Calculated properties

Rh3Co in P63/mmc, Au substituting for Rh, 1 in 18 by PET-OMat-S (machine-learned potential) => substitutional energy 0.63 eV
Ag2BBaSe4 in I-42m, carbon-on-boron substitution (CB), 1 in 4 by r2SCAN+SOC (remark: doubtful: it includes the strain energy of another functional's geometry) => substitutional energy 2.47 eV
CuPt4Se8 in R-3m, phosphorus-on-selenium substitution (PSe) (3-fold site), 1 in 16 by SevenNet-l3i5 (machine-learned potential) => substitutional energy -0.08 eV
A15 Nb3Sn, gold-on-tin substitution (AuSn), 1 in 8 by optB88-vdW (remark: doubtful: it includes the strain energy of another functional's geometry) => substitutional energy -0.10 eV
M'-LuO4Ta in P2/c, yttrium-on-lutetium substitution (YLu), 1 in 4 by r2SCAN+rVV10 (remark: doubtful: it includes the strain energy of another functional's geometry) => substitutional energy -0.20 eV
Ca2In3Rh in R-3m, zirconium-on-calcium substitution (ZrCa), 1 in 8 by vdW-DF-C09 (remark: doubtful: it includes the strain energy of another functional's geometry) => substitutional energy 0.97 eV
YSc2GaN4 in Pm, Ti substituting for Sc (site 2 of 2), 1 in 8 by HSE (remark: doubtful: it includes the strain energy of another functional's geometry) => substitutional energy 1.27 eV
CrCuO2 in Cmcm, cadmium-on-copper substitution (CdCu), 1 in 8 by r²SCAN (remark: doubtful: it includes the strain energy of another functional's geometry) => substitutional energy 1.21 eV
As3In6P2Sb in P1, silicon-on-phosphorus substitution (SiP) (site 1 of 2), 1 in 4 by MACE-MPA-0 (machine-learned potential) => substitutional energy 1.00 eV
hexagonal close-packed Ni, substitutional palladium (PdNi), 1 in 36 by GGA-PBEsol => substitutional energy 0.31 eV
Ca2GeS4 in P21, N substituting for S (site 3 of 4), 1 in 16 by r²SCAN => substitutional energy 3.11 eV
In7AsSb6 in I-4m2, Sn substituting for In (site 2 of 4), 1 in 14 by GGA-PBEsol => substitutional energy 0.66 eV
C2Mg in P4_2/mnm, iridium-on-magnesium substitution (IrMg), 1 in 16 by DFT-LDA (remark: doubtful: it includes the strain energy of another functional's geometry) => substitutional energy 2.55 eV
Ga9Mg2Zn in P4/mmm, aluminum-on-gallium substitution (AlGa) (site 3 of 4), 1 in 18 by MACE-MPA-0 (machine-learned potential) => substitutional energy 0.16 eV
La7Bi3N2 in I4/mmm, In substituting for Bi (9-fold site), 1 in 6 by GGA-PBEsol => substitutional energy 1.16 eV
Pd5Sn in C2/m, platinum-on-palladium substitution (PtPd) (site 3 of 3), 1 in 30 by HSE => substitutional energy 0.21 eV
CoAu2Cu3Sn6 in P3m1, Ni substituting for Cu (next to 1 Co, 1 Cu and 6 Sn), 1 in 9 by HSE (remark: doubtful: it includes the strain energy of another functional's geometry) => substitutional energy -0.46 eV
Hg3Zn4Te7 in Cm, Cd substituting for Zn (site 4 of 4), 1 in 12 by HSE (remark: doubtful: it includes the strain energy of another functional's geometry) => substitutional energy 0.00 eV
KTe3O6F in R-3, Rb substituting for K, 1 in 4 by r2SCAN+D4+SOC => substitutional energy 0.04 eV
fluorite-type In2Pt, ruthenium-on-indium substitution (RuIn), 1 in 16 by PET-OMat-S (machine-learned potential) => substitutional energy 2.18 eV
ordered Mg0.25Cd0.75Po in I-42m, silver-on-magnesium substitution (AgMg), 1 in 4 by GAM => substitutional energy 0.81 eV
AuBiIn in C2/m, tin-on-bismuth substitution (SnBi), 1 in 8 by PET-OMAD-S (machine-learned potential) => substitutional energy -0.05 eV
BaBi4Cl2O6 in I4/mmm, sulfur-on-chlorine substitution (SCl), 1 in 4 by r²SCAN (remark: doubtful: it includes the strain energy of another functional's geometry) => substitutional energy 1.77 eV
Pb3S2Se in C2/c, antimony-on-selenium substitution (SbSe), 1 in 6 by optB88-vdW (remark: doubtful: it includes the strain energy of another functional's geometry) => substitutional energy 1.97 eV